Simulation summary

When CH3CH2CH2CH2* → CH3CH2CH2CH* + H* on Si-terminated HfSi(210) (b < c < a) is calculated with harmonic transition-state theory on rev-vdW-DF2 (remark: this method missed its lab check on barriers), the log10(kf/s⁻¹) at 200 °C is 6.5, the log10(kf/s⁻¹) at 300 °C is 7.7, the log10(kf/s⁻¹) at 400 °C is 8.6 and the log₁₀(k_−1/s⁻¹), reverse step, per site with θ = 1 for each reacting adsorbate, T = 300 °C is 3.5.
We ran harmonic transition-state theory on optB88-vdW//rev-vdW-DF2 on the reaction Ni(tmeda)Cl2* + Al(CH3)3* → Ni(tmeda)Cl* + Al(CH3)3Cl* on Ni(111) (tmeda: tetramethylethylenediamine) (remark: the same calculation in rev-vdW-DF2 missed its lab check on barriers; the path may rise further; only an estimate, as no saddle converged) and found that its log10 of the forward rate constant in site⁻¹ s⁻¹ at 200 °C and unit coverages is 13.0, its log10 of the forward rate constant in site⁻¹ s⁻¹ at 300 °C and unit coverages is 13.1 and its log10 of the forward rate constant in site⁻¹ s⁻¹ at 400 °C and unit coverages is 13.1.
We ran harmonic transition-state theory on r2SCAN+rVV10//rev-vdW-DF2 on the reaction Ni(dmap)2* → Ni(dmap)* + dmap* on Al/Ni-terminated NiAl(110) precovered with 4.9 C2H5 per nm² (1.64 nm² cell, dmap: 1-dimethylamino-2-propoxide) (remark: the same calculation in rev-vdW-DF2 missed its lab check on clean surfaces' barriers; the layer rearranges into a higher form than its reference, and a lower one may exist; the saddle is mainly another motion than the bond's breaking; may be too fast, as any rise to the separated fragments isn't counted; DFT didn't follow the whole path) and found that its log10(kf/s⁻¹) at 200 °C is 5.7, its log10(kf/s⁻¹) at 300 °C is 6.9 and its log10(kf/s⁻¹) at 400 °C is 7.7.
We ran harmonic transition-state theory on optB88-vdW//rev-vdW-DF2 on the bond-breaking step MoO2F2* → MoO2F* + F* on silicon-precovered molybdenum (110), 10.7 Si nm⁻² (periodic surface cell of 1.12 square nanometres) (remark: the same calculation in rev-vdW-DF2 missed its lab check on clean surfaces' barriers; the surface itself rearranges; an adsorbed state may be short-lived; no saddle, as the path falls straight to the products; may be too fast, as any rise to the separated fragments isn't counted) and found that its log10(kf/s⁻¹) at 200 °C is 11.8, its log10(kf/s⁻¹) at 300 °C is 12.0 and its log10(kf/s⁻¹) at 400 °C is 12.1.
We ran harmonic transition-state theory on rev-vdW-DF2 on the reaction Rh(acac)(CO)2* + O* → Rh(acac)(CO)* + CO2* on Rh(211) precovered with 7.9 O per nm² (1.78 nm² cell, acac: acetylacetonate) (remark: this method missed its lab check on clean surfaces' barriers; the surface itself rearranges; the layer rearranges into a higher form than its reference, and a lower one may exist; the barrier may be too high, as the path starts above the reactants' lowest state; the barrier may be too low, as DFT didn't follow the whole path; DFT didn't follow the whole path; may be too fast, as any rise to the separated fragments isn't counted) and found that its log10 of the forward rate constant in site⁻¹ s⁻¹ at 200 °C and unit coverages is -10.8, its log10 of the forward rate constant in site⁻¹ s⁻¹ at 300 °C and unit coverages is -6.7 and its log10 of the forward rate constant in site⁻¹ s⁻¹ at 400 °C and unit coverages is -3.8.
When the F-transfer step from adsorbed SiF3 to the Ir(100) surface, SiF3* → SiF2* + F* is calculated with harmonic transition-state theory on optB88-vdW//rev-vdW-DF2 (remark: the same calculation in rev-vdW-DF2 missed its lab check on barriers), the log10(kf/s⁻¹) at 200 °C is -0.9, the log10(kf/s⁻¹) at 300 °C is 1.4, the log10(kf/s⁻¹) at 400 °C is 3.1 and the log₁₀(k_−1/s⁻¹), reverse step, per site with θ = 1 for each reacting adsorbate, T = 300 °C is 8.5.
When the reaction NiCp(NO)* → Ni(cyclo[CCHCHCHCH])(NO)* + H* on Ni/Si-terminated NiSi(111) precovered with 2.6 N(CH3)2 per nm² (periodic surface cell of 1.16 square nanometres) is calculated with harmonic transition-state theory on r2SCAN+rVV10//rev-vdW-DF2 (remark: the same calculation in rev-vdW-DF2 missed its lab check on clean surfaces' barriers; the layer rearranges into a higher form than its reference, and a lower one may exist; an adsorbed state may be short-lived; a lower path may have been missed; may be too fast, as any rise to the separated fragments isn't counted), the log10(kf/s⁻¹) at 200 °C is -1.8, the log10(kf/s⁻¹) at 300 °C is 0.8 and the log10(kf/s⁻¹) at 400 °C is 2.8.
We ran harmonic transition-state theory on rev-vdW-DF2 on the reaction AlHBr* → AlBr* + H* on Al-terminated D023-ZrAl3(110) (remark: this method missed its lab check on barriers) and found that its log10(kf/s⁻¹) at 200 °C is 10.9, its log10(kf/s⁻¹) at 300 °C is 11.4, its log10(kf/s⁻¹) at 400 °C is 11.7 and its log₁₀(k_−1/s⁻¹), reverse step, per site with θ = 1 for each reacting adsorbate, T = 300 °C is 11.9.
We ran harmonic transition-state theory on rev-vdW-DF2 on the surface step Al(N(CH3)2)3(a) → Al(N(CH3)2)2(a) + N(CH3)2(a) over the Al-terminated (10-11) surface of Ni2Al3 (remark: this method missed its lab check on barriers) and found that its log10(kf/s⁻¹) at 200 °C is 4.2, its log10(kf/s⁻¹) at 300 °C is 5.8, its log10(kf/s⁻¹) at 400 °C is 6.9, its log₁₀(k_−1/s⁻¹), reverse step, per site with θ = 1 for each reacting adsorbate, T = 300 °C is 4.5 and its log10 of the reactive sticking probability at 300 °C is 0.0.
When the reaction Al(N(CH3)2)2* + CuI* → Al(N(CH3)2)2I* + Cu* on Al/Cu-terminated η2-CuAl(001) (axes b < c < a) is calculated with harmonic transition-state theory on r2SCAN+rVV10//rev-vdW-DF2 (remark: the same calculation in rev-vdW-DF2 missed its lab check on barriers), the log10 of the forward rate constant in site⁻¹ s⁻¹ at 200 °C and unit coverages is 3.2, the log10 of the forward rate constant in site⁻¹ s⁻¹ at 300 °C and unit coverages is 4.8, the log10 of the forward rate constant in site⁻¹ s⁻¹ at 400 °C and unit coverages is 5.9 and the log₁₀(k_−1/s⁻¹), reverse step, per site with θ = 1 for each reacting adsorbate, T = 300 °C is 10.4.
When the F-transfer step from adsorbed PF2 to the Pt(111) surface, PF2* → PF* + F* is calculated with harmonic transition-state theory on rev-vdW-DF2 (remark: this method missed its lab check on barriers), the log10(kf/s⁻¹) at 200 °C is 1.1, the log10(kf/s⁻¹) at 300 °C is 3.1, the log10(kf/s⁻¹) at 400 °C is 4.6 and the log₁₀(k_−1/s⁻¹), reverse step, per site with θ = 1 for each reacting adsorbate, T = 300 °C is 11.0.
When the reaction Ni(CH2CHCH2)(Cp)* → Ni(Cp)* + CH2CHCH2* on Ni-terminated δ-Ni2Si(100) (axes b < a < c) precovered with 5.7 CH3 per nm² (1.05 nm² cell) is calculated with harmonic transition-state theory on RPBE//rev-vdW-DF2 (remark: the layer rearranges into a higher form than its reference, and a lower one may exist; may be too fast, as any rise to the separated fragments isn't counted; the reactant is unbound in this method, so this means little), the log10(kf/s⁻¹) at 200 °C is -9.5, the log10(kf/s⁻¹) at 300 °C is -5.6 and the log10(kf/s⁻¹) at 400 °C is -2.9.
When the reaction Al(CH3CH(CH2)CH3)3I* → Al(CH3CH(CH2)CH3)2I* + CH3CH(CH2)CH3* on Al/Cu-terminated θ-CuAl2(101) is calculated with harmonic transition-state theory on RPBE//rev-vdW-DF2 (remark: an earlier saddle may be higher; only an estimate, as no saddle converged), the log10(kf/s⁻¹) at 200 °C is 7.4, the log10(kf/s⁻¹) at 300 °C is 8.3, the log10(kf/s⁻¹) at 400 °C is 8.9 and the log₁₀(k_−1/s⁻¹), reverse step, per site with θ = 1 for each reacting adsorbate, T = 300 °C is 2.1.
We ran harmonic transition-state theory on r2SCAN+rVV10//rev-vdW-DF2 on the reaction MoI* → Mo* + I* on Mo/Si-terminated tetragonal MoSi2(110) (remark: the same calculation in rev-vdW-DF2 missed its lab check on barriers) and found that its log10(kf/s⁻¹) at 200 °C is 3.6, its log10(kf/s⁻¹) at 300 °C is 5.2, its log10(kf/s⁻¹) at 400 °C is 6.3 and its log₁₀(k_−1/s⁻¹), reverse step, per site with θ = 1 for each reacting adsorbate, T = 300 °C is 11.4.
We ran harmonic transition-state theory on r2SCAN+rVV10//rev-vdW-DF2 on Al(CH3CH(CH2)CH3)(acac)_ads → Al(CH3CH(CH2)CH3)_ads + acac_ads on a RuAl(110) slab with a mixed Al/Ru surface layer (acac: acetylacetonate) (remark: the same calculation in rev-vdW-DF2 missed its lab check on barriers; DFT didn't follow the whole path; the slab's lower magnetic state isn't used) and found that its log10(kf/s⁻¹) at 200 °C is 3.0, its log10(kf/s⁻¹) at 300 °C is 5.0, its log10(kf/s⁻¹) at 400 °C is 6.4 and its log₁₀(k_−1/s⁻¹), reverse step, per site with θ = 1 for each reacting adsorbate, T = 300 °C is 10.4.
When the step TiBr4* + H* -> TiBr3* + HBr* on Si-terminated C54 TiSi2(111) at 17.6 H per nm² precoverage (periodic surface cell of 1.36 square nanometres) is calculated with harmonic transition-state theory on rev-vdW-DF2 (remark: this method missed its lab check on clean surfaces' barriers; the surface itself rearranges; an adsorbed state may be short-lived; the layer has a lower arrangement that the search missed; the barrier may be too high, as the path starts above the reactants' lowest state; the layer rearranges into a higher form than its reference, and a lower one may exist; the search may have missed a lower arrangement of the layer; may include a further rebuilding of the surface; the path's real top is probably higher; only an estimate, as no saddle converged; may be too fast, as any rise to the separated fragments isn't counted), the log10 of the forward rate constant in site⁻¹ s⁻¹ at 200 °C and unit coverages is -10.1, the log10 of the forward rate constant in site⁻¹ s⁻¹ at 300 °C and unit coverages is -6.1 and the log10 of the forward rate constant in site⁻¹ s⁻¹ at 400 °C and unit coverages is -3.2.
When the reaction SiCl4* → SiCl3* + Cl* on Ru/Si-terminated CsCl-type RuSi(110) precovered with 2.1 tmm per nm² (0.97 nm² cell, tmm: trimethylenemethane) is calculated with harmonic transition-state theory on rev-vdW-DF2 (remark: this method missed its lab check on clean surfaces' barriers; may be too fast, as any rise to the separated fragments isn't counted; DFT didn't follow the whole path), the log10(kf/s⁻¹) at 200 °C is 5.4, the log10(kf/s⁻¹) at 300 °C is 6.6, the log10(kf/s⁻¹) at 400 °C is 7.5 and the decadic logarithm of the reactive sticking coefficient at 300 °C in the absence of blocking by the layer is -5.3.
We ran harmonic transition-state theory on r2SCAN+rVV10//rev-vdW-DF2 on the reaction MoOI4* → MoOI3* + I* on Si-terminated Mo5Si3(110) (remark: the same calculation in rev-vdW-DF2 missed its lab check on barriers) and found that its log10(kf/s⁻¹) at 200 °C is 11.9, its log10(kf/s⁻¹) at 300 °C is 12.1, its log10(kf/s⁻¹) at 400 °C is 12.1, its log₁₀(k_−1/s⁻¹), reverse step, per site with θ = 1 for each reacting adsorbate, T = 300 °C is 0.3 and its log10 of the reactive sticking probability at 300 °C is 0.0.
When the reaction Al(N(CH3)2)3* → Al(N(CH3)2)2* + N(CH3)2* on Al/Sc-terminated Al3Sc(111) precovered with 3.4 N(CH3)2 per nm² (2.03 nm² cell) is calculated with harmonic transition-state theory on r2SCAN+rVV10//rev-vdW-DF2 (remark: the same calculation in rev-vdW-DF2 missed its lab check on clean surfaces' barriers; the layer rearranges into a higher form than its reference, and a lower one may exist; may be too fast, as any rise to the separated fragments isn't counted), the log10(kf/s⁻¹) at 200 °C is 3.3, the log10(kf/s⁻¹) at 300 °C is 4.4 and the log10(kf/s⁻¹) at 400 °C is 5.1.
We ran harmonic transition-state theory on r2SCAN+rVV10//rev-vdW-DF2 on the reaction Ru(C2H5)Cp(CO)2* + O* → Ru(C2H5)Cp(CO)* + CO2* on Ru(0001) precovered with 7.5 O per nm² (periodic surface cell of 1.59 square nanometres) (remark: the same calculation in rev-vdW-DF2 missed its lab check on clean surfaces' barriers; an adsorbed state may be short-lived; the barrier may be far too high, as the path may not begin at the reactant's lowest pose; the barrier may be too low, as DFT didn't follow the whole path; may be too fast, as any rise to the separated fragments isn't counted) and found that its log10 of the forward rate constant in site⁻¹ s⁻¹ at 200 °C and unit coverages is -7.7, its log10 of the forward rate constant in site⁻¹ s⁻¹ at 300 °C and unit coverages is -4.0 and its log10 of the forward rate constant in site⁻¹ s⁻¹ at 400 °C and unit coverages is -1.5.
When the reaction AlH(EtCp)* → AlH* + (EtCp)* on Al/Ir-terminated IrAl(110) is calculated with harmonic transition-state theory on RPBE//rev-vdW-DF2 (remark: an adsorbate's ring lies on the surface, and has nearly left its metal), the log10(kf/s⁻¹) at 200 °C is 10.5, the log10(kf/s⁻¹) at 300 °C is 11.0 and the log10(kf/s⁻¹) at 400 °C is 11.4.
We ran harmonic transition-state theory on RPBE//rev-vdW-DF2 on the H-transfer step from adsorbed SiHC(CH3)(NCH3)2 to the Co(0001) surface, SiHC(CH3)(NCH3)2* → SiC(CH3)(NCH3)2* + H* and found that its log10(kf/s⁻¹) at 200 °C is 12.4, its log10(kf/s⁻¹) at 300 °C is 12.5, its log10(kf/s⁻¹) at 400 °C is 12.6 and its log₁₀(k_−1/s⁻¹), reverse step, per site with θ = 1 for each reacting adsorbate, T = 300 °C is 5.7.
When the reaction SiH3Cl* → SiH3* + Cl* on Si-terminated CoSi2(111) precovered with 2.7 Me-amd per nm² (1.49 nm² cell, Me-amd: N,N'-dimethylacetamidinate) is calculated with harmonic transition-state theory on RPBE//rev-vdW-DF2 (remark: the layer has a lower arrangement that the search missed; the saddle is mainly another motion than the bond's breaking; the reactant is unbound in this method, so this means little), the log10(kf/s⁻¹) at 200 °C is -1.8, the log10(kf/s⁻¹) at 300 °C is 0.5 and the log10(kf/s⁻¹) at 400 °C is 2.2.
When MoO(HCl)(NH2)Cl3* dissociation to MoO(NH2)Cl3* + HCl* on β-Mo2N(001) (Mo/N termination) is calculated with harmonic transition-state theory on r2SCAN+rVV10//rev-vdW-DF2 (remark: the same calculation in rev-vdW-DF2 missed its lab check on barriers; only an estimate, as no saddle converged), the log10(kf/s⁻¹) at 200 °C is 9.1, the log10(kf/s⁻¹) at 300 °C is 9.7, the log10(kf/s⁻¹) at 400 °C is 10.1 and the log₁₀(k_−1/s⁻¹), reverse step, per site with θ = 1 for each reacting adsorbate, T = 300 °C is -8.9.